Calculated properties

Crystal; Symmetry; System; Method; Remark; Result
orthorhombic Ni5In2; Cccm; under biaxial strain of +1.5% in the (001) plane; r²SCAN; -; "first-shell In bond distance (max.) 2.768 Å; ε_zz (z normal to the (001) plane) -1.359 %"
InBi; P-6m2; +1% uniaxial strain along [0001]; r²SCAN; doubtful; first-shell In bond distance (max.) 3.584 Å
monoclinic In4GaAlAs6; Cm; under biaxial strain of +1.6% in the (001) plane; r²SCAN; -; "first-shell In bond distance (max.) 2.659 Å; ε_zz (z normal to the (001) plane) -0.936 %"
InVO4-III; -; under biaxial strain of +2% in the (001) plane; HSE06; -; "first-shell In bond distance (max.) 2.191 Å; ε_zz (z normal to the (001) plane) -1.523 %"
monoclinic In2B2PAs3; Cm; under biaxial strain of -1.5% in the (010) plane; r²SCAN; -; "first-shell In bond distance (max.) 2.608 Å; ε_zz (z normal to the (010) plane) 1.096 %"
InSb; Cmcm; +2% biaxial strain in the (100) plane; r²SCAN; -; "first-shell In bond distance (max.) 4.071 Å; ε_zz (z normal to the (100) plane) -0.856 %"
monoclinic InGaPAs; Cm; under uniaxial strain of +3% in the [001] direction; r²SCAN; -; "first-shell In bond distance (max.) 2.636 Å; ⟨ε_⊥⟩ -0.705 %"
AuIn2; Pnma; -1.6% biaxial strain in the (100) plane; r²SCAN; -; "first-shell In bond distance (max.) 3.697 Å; ε_zz (z normal to the (100) plane) 2.208 %"